MgCdSe2 in Pmc21 | r2SCAN and r2SCAN+rVV10 | maximum Pockels coefficient r_max: 2.00 pm/V | maximum n³r: 23.5 pm/V | maximum electro-optic figure of merit n³r/ε (ε along the field): 2.84 pm/V
monoclinic Zn7MgO8 in Cm | r²SCAN | maximum Pockels coefficient r_max: 3.61 pm/V | maximum n³r: 30.0 pm/V | maximum electro-optic figure of merit n³r/ε (ε along the field): 3.29 pm/V
SrLaSbTe in R3m | r2SCAN and r2SCAN+rVV10 | maximum Pockels coefficient r_max: 2.24 pm/V | maximum n³r: 60.0 pm/V | maximum electro-optic figure of merit n³r/ε (ε along the field): 3.82 pm/V
CdTe in P6422 | r2SCAN and r2SCAN+rVV10 | maximum Pockels coefficient r_max: 1.46 pm/V | maximum n³r: 47.8 pm/V | maximum electro-optic figure of merit n³r/ε (ε along the field): 2.66 pm/V
tetragonal SnZn2GeP4 in I-4 | r²SCAN | maximum Pockels coefficient r_max: 2.92 pm/V | maximum n³r: 101 pm/V | maximum electro-optic figure of merit n³r/ε (ε along the field): 8.00 pm/V
KCa(CO3)F in P-6m2 | r²SCAN | maximum Pockels coefficient r_max: 4.05 pm/V | maximum n³r: 15.5 pm/V | maximum electro-optic figure of merit n³r/ε (ε along the field): 1.76 pm/V